{"compound": "delta′-dititanium nitride", "space_group": "I41/amd", "system": "temp. 600 K", "method": "r²SCAN", "median mean free path of heat-carrying phonons [nm]": 53, "median velocity of the phonons responsible for heat conduction [km/s]": 4.2, "τ_median of heat-conducting phonons [ps]": 11}
{"compound": "IrO6Sr3Y", "space_group": "R-3c", "system": "temp. 300 K", "method": "r²SCAN", "a-axis lattice thermal conductivity of a single 100 nm grain [W/m·K]": 3.2, "lattice thermal conductivity κL of an individual 100 nm crystallite along the b axis [W/m·K]": 3.2, "single-grain lattice thermal conductivity κl (c axis, 100 nm grain) [W/m·K]": 5.6}
{"compound": "GaO6RhZn3", "space_group": "R3m", "system": "holes", "method": "r2SCAN+SOC", "remark": "The undoped crystal's own electrons and holes change the coefficient by 10 μV/K or more up to 10¹⁸ per cm³ at 600 K and up to 10¹⁹ at 900 K, and the second set's often at heavier doping and lower temperature too. Those values, of which some even have their sign reversed, hang on the gap, and on giving electrons and holes the same relaxation time. r2SCAN usually makes a gap too narrow. HSE06 gives these bands a gap of 2.30 eV; The holes are so heavy that they may hop rather than move in bands, which the calculation assumes", "S at carrier concentration 1e+18 cm⁻³ and T = 600 K [μV/K]": 734, "S at carrier concentration 1e+19 cm⁻³ and T = 600 K [μV/K]": 568, "S at carrier concentration 1e+20 cm⁻³ and T = 600 K [μV/K]": 369, "S at carrier concentration 1e+21 cm⁻³ and T = 600 K [μV/K]": 162}
{"compound": "chalcopyrite zinc tin phosphide", "method": "r²SCAN", "refractive index n⊥ for polarisation normal to c": 3.249, "refractive index for light polarized along the c axis": 3.253}
{"compound": "KH3PO3F", "space_group": "P21/c", "method": "r²SCAN", "specific heat at constant volume at 298 K [J/(g K)]": 0.877}
{"compound": "CuMg3Pt2Y3", "space_group": "P-62m", "method": "r²SCAN", "electron-phonon coupling strength": 0.45, "relative contribution of the three lowest phonon branches to λ [%]": 22, "superconducting transition temperature [K]": 0.45, "superconducting critical temperature Tc (anisotropic calculation) [K]": 0.48, "McMillan Tc [K]": 0.53, "Allen–Dynes Tc [K]": 0.53}
{"compound": "HfO8Sr6", "space_group": "Fm-3m", "method": "r²SCAN", "square root of the per-axis mean-square displacement (MSD) of Sr at 298 K [Å]": 0.081, "square root of the per-axis mean-square displacement (MSD) of Hf at 298 K [Å]": 0.060, "square root of the per-axis mean-square displacement (MSD) of O at 298 K [Å]": 0.081}
{"compound": "AsBi3S6", "space_group": "Cmc21", "system": "electron transport", "method": "HSE06+SOC", "S at carrier concentration 1e+18 cm⁻³ and T = 900 K [μV/K]": -689, "S at carrier concentration 1e+19 cm⁻³ and T = 900 K [μV/K]": -514, "S at carrier concentration 1e+20 cm⁻³ and T = 900 K [μV/K]": -315, "S at carrier concentration 1e+21 cm⁻³ and T = 900 K [μV/K]": -117}
{"compound": "AlGaSe3", "space_group": "Cmc21", "method": "r2SCAN and r2SCAN+rVV10", "remark": "signs depend on the cell's orientation", "Pockels tensor component r33 (electronic part) [pm/V]": -0.79, "Pockels tensor component r23 (electronic part) [pm/V]": 0.63, "Pockels tensor component r42 (electronic part) [pm/V]": 0.45, "Pockels tensor component r13 (electronic part) [pm/V]": 0.20, "Pockels tensor component r51 (electronic part) [pm/V]": 0.18}
{"compound": "r-boron monosulfide", "system": "temp. 300 K", "method": "r2SCAN+rVV10", "cubic anharmonic force as a percentage of the harmonic force at classical thermal displacements": 11, "percentage contribution of four-phonon processes to the scattering of heat-carrying phonons": 2, "percentage of lattice thermal conductivity from wave-like tunnelling": 0.00}
{"compound": "AgAs2Ga3Se2", "space_group": "P-4m2", "system": "electron transport", "method": "r2SCAN+SOC", "remark": "The undoped crystal's own electrons and holes change the coefficient by 10 μV/K or more up to 10¹⁸ per cm³ at 900 K, and the second set's often at heavier doping and lower temperature too. Those values hang on the gap, and on giving electrons and holes the same relaxation time. r2SCAN usually makes a gap too narrow. HSE06 gives these bands a gap of 0.87 eV", "S at carrier concentration 1e+18 cm⁻³ and T = 300 K [μV/K]": -160, "S at carrier concentration 1e+19 cm⁻³ and T = 300 K [μV/K]": -52}
{"compound": "BiSe2", "space_group": "C2/m", "system": "electrons", "method": "HSE06+SOC", "S at carrier concentration 1e+18 cm⁻³ and T = 600 K [μV/K]": -469, "S at carrier concentration 1e+19 cm⁻³ and T = 600 K [μV/K]": -286, "S at carrier concentration 1e+20 cm⁻³ and T = 600 K [μV/K]": -164, "S at carrier concentration 1e+21 cm⁻³ and T = 600 K [μV/K]": -56}
{"compound": "Cu2In2MgS5", "space_group": "Cm", "method": "r²SCAN", "specific heat at constant volume at 298 K [J/(g K)]": 0.419}
{"compound": "beryllium diphosphide (BeP2)", "space_group": "P21/c", "method": "r²SCAN", "convex hull distance ΔE_hull [meV atom⁻¹]": 0.0, "cohesive energy [eV per atom]": 3.92, "ρ_calc [g/cm³]": 2.42, "experiment": "BeP2 (phase not stated): density = 2.49 g/cm³"}
{"compound": "K2Li14O14Zr3", "space_group": "Immm", "method": "r²SCAN", "vibrational contribution to the free energy at 50 K [meV atom⁻¹]": 73, "vibrational contribution to the free energy at 100 K [meV atom⁻¹]": 71, "vibrational contribution to the free energy at 200 K [meV atom⁻¹]": 65, "vibrational contribution to the free energy at 298 K [meV atom⁻¹]": 51, "vibrational contribution to the free energy at 600 K [meV atom⁻¹]": -25, "vibrational contribution to the free energy at 1000 K [meV atom⁻¹]": -181}
{"compound": "Ba5P4", "space_group": "Cmce", "method": "r2SCAN+SOC", "remark": "The undoped crystal's own electrons and holes change the coefficient by 10 μV/K or more up to 10¹⁸ per cm³ at 900 K, and the second set's often at heavier doping and lower temperature too. Those values hang on the gap, and on giving electrons and holes the same relaxation time. r2SCAN usually makes a gap too narrow. HSE06 gives these bands a gap of 1.52 eV", "600 K thermoelectric power (TEP) without doping [μV/K]": 483, "900 K thermoelectric power (TEP) without doping [μV/K]": 298}
{"compound": "Ca3GaNa3P4", "space_group": "P63mc", "method": "r²SCAN", "convex hull distance ΔE_hull [meV atom⁻¹]": 0.0, "cohesive energy [eV per atom]": 3.32, "ρ_calc [g/cm³]": 2.50, "experiment": "Ca3GaNa3P4 (phase not stated): density = 2.48 g/cm³ (200 K, hexagonal, X-ray density)"}
{"compound": "BaMnO2Se", "space_group": "Cmcm", "system": "temp. 600 K", "method": "r²SCAN", "a-axis lattice thermal conductivity of a single 100 nm grain [W/m·K]": 2.5, "lattice thermal conductivity κL of an individual 100 nm crystallite along the b axis [W/m·K]": 0.90, "single-grain lattice thermal conductivity κl (c axis, 100 nm grain) [W/m·K]": 7.6}
{"compound": "AuInSe2", "space_group": "I-42m", "method": "r2SCAN+rVV10 and r2SCAN", "centre of the most intense infrared absorption band [cm^-1]": 177, "intensity of the strongest IR band [km/mol]": 172, "infrared intensity sum [km/mol]": 404, "highest infrared-active longitudinal optical mode frequency [cm^-1]": 239}
{"compound": "BCa3O3P", "space_group": "P63/mmc", "method": "r²SCAN", "average on-site IFC (Ca) [N/m]": 105, "average on-site IFC (B) [N/m]": 655, "average on-site IFC (P) [N/m]": 74, "average on-site IFC (O) [N/m]": 321}
{"compound": "hexagonal BaBr2", "space_group": "P-62m", "method": "r2SCAN+rVV10", "specific heat at constant volume at 298 K [J/(g K)]": 0.248}
{"compound": "Al2LuNi", "space_group": "Cmcm", "method": "r²SCAN", "square root of the per-axis mean-square displacement (MSD) of Lu at 298 K [Å]": 0.075, "square root of the per-axis mean-square displacement (MSD) of Ni at 298 K [Å]": 0.072, "square root of the per-axis mean-square displacement (MSD) of Al at 298 K [Å]": 0.078}
{"compound": "alpha-silver(II) sulfate", "space_group": "C2/c", "method": "r2SCAN and HSE06", "highest infrared-active longitudinal optical mode frequency [cm^-1]": 1184}
{"compound": "BiGaAlSe4", "space_group": "P4/nnc", "system": "at 300 K", "method": "r2SCAN+rVV10", "a-axis lattice thermal conductivity of a single 100 nm grain [W/m·K]": 1.3, "lattice thermal conductivity κL of an individual 100 nm crystallite along the b axis [W/m·K]": 1.3, "single-grain lattice thermal conductivity κl (c axis, 100 nm grain) [W/m·K]": 2.8}